First-principles data

When an O atom (bonded to 2 In and 2 Zn; 3.59 Å from the defect) at an O vacancy (charge 0; the missing O was bonded to 3 In and 1 Zn; nearest metals In at 1.7 Å, Zn at 2.0 Å, In at 2.5 Å, In at 2.9 Å and In at 2.9 Å) in amorphous InGaZnO4 of low density (5.53 g/cm³) is calculated with LAK on r2SCAN geometries (remark: such values missed their lab check; a learned potential made the glass), the nuclear quadrupole coupling constant C_Q of ¹⁷O is 2.02 MHz.